Simulation summary

Task: estimate the r²SCAN ΔSCF on r²SCAN+rVV10 geometries result for a surface Hf atom (bonded to 6 O and H, and to C of the adsorbate; 1.6 Å below the adsorbate-free surface's top heavy atom) beside intact adsorbed ZnEt2 on (-111)-oriented monoclinic HfO2 after surface hydroxylation (2.3 × 10¹⁴ terminal and 2.3 × 10¹⁴ bridging OH groups/cm²) (0.76 nm⁻² coverage) (remark: its lab check passed, but had no case like this; its calibration, in a metal, may not carry over; less sure for a transition metal in a compound).
Answer: core-level Hf 4f7/2 binding energy (from the vacuum level of the adsorbate-free surface, calibrated to one measured line) 21.40 eV

Task: estimate the r²SCAN ΔSCF on r²SCAN+rVV10 geometries result for a Hf atom (in C9H23HfN2O; bonded to O and 2 N, and to 2 O of the surface) of the adsorbed product of the step O-Hf(NEtMe)3* + iPrOH → O-Hf(NEtMe)2(OiPr)* + HNEtMe (earlier: Hf(NEtMe)4 binds at O-H and loses NEtMe as HNEtMe) on (101)-oriented α-cristobalite SiO2 with a single-silanol surface concentration of 4.9 × 10¹⁴ cm⁻² (0.61 nm⁻² coverage) (remark: its lab check passed, but had no case like this; its calibration, in a metal, may not carry over; the product may have lower forms; less sure for a transition metal in a compound).
Answer: core-level Hf 4f7/2 binding energy (from the vacuum level of the adsorbate-free surface, calibrated to one measured line) 21.10 eV